DFT results

| formula | space group | method | remark | total (electronic + ionic) dielectric constant |
|---|---|---|---|---|
| RbKAuAs | No. 11 | PBEsol | doubtful | 12.7 |
| Sr2ZnO2Br2 | C2/m | r2SCAN | - | 10.8 |